Calculations on a single W adatom at a B step (with a triangular microfacet) of Pt(111) with transition-state theory on PBEsol (remark: the same calculation in r2SCAN+rVV10 missed its lab check on barriers; the adatom is metastable, as it's lower once it enters or rearranges the surface; the prefactor is assumed, and may be tenfold off) yield a periphery-diffusion hopping rate per path along the foot of the step at 25 °C of 16 s⁻¹, a periphery-diffusion hopping rate per path along the foot of the step at 100 °C of 3200 s⁻¹, a periphery-diffusion hopping rate per path along the foot of the step at 250 °C of 1.3e+06 s⁻¹ and a periphery-diffusion hopping rate per path along the foot of the step at 400 °C of 3.7e+07 s⁻¹.

Calculations on the reaction AlHCl* → AlH* + Cl* on Co(0001) with optB88-vdW//rev-vdW-DF2 (remark: the same calculation in rev-vdW-DF2 missed its lab check; the saddle is mainly another motion than the bond's breaking) yield an activation barrier relative to the adsorbed reactant of 0.01 eV.

Calculations on a free-standing (001) slab of polar orthorhombic (Pca21) Hf0.5Zr0.5O2 with 6 cation layers (polar axis c, Hf and Zr in alternate planes, 1×2 cell, with 2 × (OH⁻ added on the positive face and H⁺ added on the negative face), doped with 1 Si for Hf per 53 Å² cell, dopants in the outermost cation layer at the polarization's negative face) with LDA on r²SCAN+rVV10 geometries (remark: not checked against measurements; includes a lasting rearrangement of the host; sensitive to the arrangement of H) yield a ΔE_vac(doped) − ΔE_vac(undoped) with ΔE_vac taken as positive minus negative polar face of -1.31 eV.

Calculations on an O atom (bonded to 1 In, 1 Ga and 2 Zn; 2.85 Å from the defect) at an O vacancy holding one H (charge -1; as H on metal; the missing O was bonded to 1 Ga and 2 Zn; nearest metals Ga at 1.8 Å, Zn at 2.0 Å, Zn at 2.6 Å, Zn at 3.2 Å and Zn at 3.7 Å) in non-crystalline In–Ga–Zn oxide with [In]:[Ga]:[Zn] = 1:1:2 with r2SCAN (remark: such values missed their lab check; a learned potential made the glass; it may ionize in a larger cell; metals trap two of the electrons, and in HSE06 such forms are almost never as stable as charge +1; includes a lasting rearrangement of the glass) yield an oxygen-17 quadrupolar coupling C_Q of -3.11 MHz and a quadrupolar asymmetry parameter ηQ of 0.21.

Calculations on the vapor-phase elimination of atomic I from SiCl3I to give SiCl3 with B2GP-PLYP-D3(BJ)//ωB97X-D3(BJ) (remark: not checked against measurements) yield a bond dissociation energy (BDE) at 0 K of 3.07 eV.

With RPBE on PBEsol geometries, we obtain for Al_Rh at the 60° 1/2⟨110⟩ dislocation in rhodium metal (Fm-3m) (Burgers vector 1/2⟨110⟩, line along ⟨110⟩, glide plane (111), one defect per 8.0 Å of line) (remark: the same calculation in r2SCAN missed its lab check in other metals) a binding energy to the dislocation (positive = attractive) of 0.18 eV.

With r²SCAN+rVV10, we obtain for a S_P center in indium phosphide a sulfur Bader net charge at a total defect charge of +1 of -0.99 e.

With r²SCAN+rVV10 on rescaled rev-vdW-DF2 geometries, we obtain for a substitutional C impurity at a lattice site 2.5 Å beneath the (111) surface of Mo (C relaxes off the site) (remark: the same calculation in rev-vdW-DF2 missed its lab check on pure metals; metastable, as a structure with a displaced host atom lies over 1 eV lower) a substitutional defect formation energy (μ_C from gaseous CH4 minus 2 H2, μ_Mo from bulk solid Mo) of 3.90 eV and an E_segr from a like site at 5.2 Å depth to this site (negative if exothermic) of -0.40 eV.